Calculated properties

We ran r²SCAN on GaAlAs2 in Pmn21 and found that its harmonic mean of the directional hole effective masses is 0.196 m_e. When Mo1 S1 Te1 in R3m, no. 160 (at a pressure of 1 GPa) is calculated with PBE+D3(BJ), the harmonic mean of the directional hole effective masses is 0.792 m_e. We ran LDA on β-TaNO in P2<sub>1</sub>/c, no. 14 (uniaxial strain ∥ [100]: +1.5%, transverse dimensions constant) (remark: doubtful) and found that its harmonic mean of the directional hole effective masses is 1.180 m_e. When Be1 Hg1 Te4 Zn2 in C2, no. 5 ((001) biaxial strain, ε = +2.4%) is calculated with PBE+D3(BJ), the harmonic mean of the directional hole effective masses is 0.181 m_e, the total energy per atom referenced to zero strain is 9.351 meV atom⁻¹ and the ⟨σ<sub>∥</sub>⟩ (tension positive) is 1.902 GPa. We ran SCAN on InGa3N4 in Pm (+2% uniaxial strain along [010]) and found that its harmonic mean of the directional hole effective masses is 0.369 m_e, its total energy per atom referenced to zero strain is 2.985 meV atom⁻¹ and its σ (uniaxial, tension positive) is 4.928 GPa. When O5 Ta2 in Cmmm, no. 65 ((010) biaxial strain, ε = -0.5%) is calculated with PBEsol, the harmonic mean of the directional hole effective masses is 2.085 m_e, the total energy per atom referenced to zero strain is 1.131 meV atom⁻¹ and the ⟨σ<sub>∥</sub>⟩ (tension positive) is -2.697 GPa. When chalcopyrite ZnSiP2 in I-42d (on the lattice of ZnGeP2) is calculated with GLLB-SC, the harmonic mean of the directional hole effective masses is 0.293 m_e. In experiments on unstrained ZnSiP2 (I-42d), the hole mass is 0.4 m_e. We ran GFN1-xTB (tight binding) on C6 Hf1 Si5 in P3m1, no. 156 (remark: doubtful) and found that its harmonic mean of the directional hole effective masses is 2.013 m_e.